formula; space group; system; theory; electron affinity [eV]
(11-20) Al3As5BIn surface; R3m; 3.9 Å film; HISS; 3.62
(101) Ga2O6Sr3 surface; I4/mmm; 3.8 Å film; HSE06; 2.65
(010) ordered In0.2Ga0.6Al0.2P surface; Cm; 7.8 Å film; PBEsol+D3(BJ); 4.18
RbKMnF6; F-43m; (110) surface, 5.9 Å film; vdW-DF-C09; 4.14
MgZnTe2; -; (110) film, about 11 Å thick; HSE06; 3.17
(11-20) ordered Ga0.25Al0.75P0.5As0.5 surface; P3m1; 9.8 Å film; PBEsol; 4.02
(101) ordered PbS0.5Se0.5 surface; I41/amd; 10.7 Å film; PBEsol; 3.61
BeCd3S2Te2; R3m; (11-20) surface, 4.2 Å film; r2SCAN; 3.36